Computed values

Crystal & System & Functional & Remark & Result \\
\hline
interstitial H at the Si-terminated CoSi2(111)/Si-terminated 3C-SiC(111) coincidence interface & interfacial solute density of one atom per 1.10 nm², 9:13 surface cells in coincidence at 13.9°, SiC side strained by 1.5% and 1.5% & RPBE & not checked against measurements; an idealized interface, with no sites tried inside the SiC & E_seg at the most stable site, relative to a bulk CoSi2 interstitial site (negative = bound) -1.05 eV \\
interstitial H at the Σ9 (221)[1-10] symmetric tilt grain boundary in fluorite CoSi2 & solute coverage of one atom per 1.27 nm² & r2SCAN & not checked against measurements & E_seg at the most stable site, relative to a bulk CoSi2 interstitial site (negative = bound) -0.69 eV \\
N in an interstitial site at the Si-terminated CoSi2(111)–Ti(0001) coincidence boundary & lowest-energy interstitial site, 1 solute atom per 0.86 nm², 7:12 surface-cell match, 10.9° rotation, Ti strains of -2.2% and -2.2% & r2SCAN & not checked against measurements; an idealized interface, with no sites tried inside the Ti; the partner has distorted; the host has moments that may be an artifact; the interface was relaxed in a higher electronic state & segregation energy relative to an interstitial site in bulk CoSi2 (negative = favourable) -5.75 eV \\
interstitial O at the coincidence interface of Si-terminated CoSi2(111) with bcc Ta(110) & one solute atom per 1.22 nm², matched at 5:8 surface cells, rotated by 24.7°, Ta strained by 0.5% and -1.5% & PBEsol & not checked against measurements; an idealized interface, with no sites tried inside the Ta & E_seg at the most stable site, relative to a bulk CoSi2 interstitial site (negative = bound) -2.86 eV \\
interstitial N at the coincidence interface of Si-terminated CoSi2(111) with Ru(0001) & one solute atom per 0.86 nm², matched at 7:13 surface cells, rotated by 5.2°, Ru strained by 2% and 2% & RPBE & not checked against measurements; an idealized interface, with no sites tried inside the Ru & E_seg at the most stable site, relative to a bulk CoSi2 interstitial site (negative = bound) -0.79 eV \\
interstitial F in the coincidence interface between N-terminated WC-type TaN(0001) and Si-terminated CoSi2(111) & interfacial solute density of one atom per 0.86 nm², 7:12 surface cells in coincidence at 10.9°, TaN side strained by -2.2% and -2.2% & PBEsol & not checked against measurements; an idealized interface, with no sites tried inside the TaN; a lower structure may exist; the clean interface may be only metastable & E_seg at the most stable site, relative to a bulk CoSi2 interstitial site (negative = bound) -2.90 eV \\
interstitial O at the coincidence interface of Si-terminated CoSi2(111) with β-Si3N4(0001) & interfacial solute density of one atom per 0.49 nm², 4:1 surface cells in coincidence at 0°, Si3N4 side strained by -1.2% and -1.2% & r2SCAN & not checked against measurements; an idealized interface, with no sites tried inside the Si3N4 & E_seg at the most stable site, relative to a bulk CoSi2 interstitial site (negative = bound) -2.36 eV \\